According to r2SCAN+rVV10, Bi2Nd3O2 (I4/mmm) has a difference between the highest and the lowest plasma frequency of 4.20 eV.
At the r2SCAN+rVV10 level, Ir3Li4F (P63/mmc) shows a difference between the highest and the lowest plasma frequency of 7.89 eV.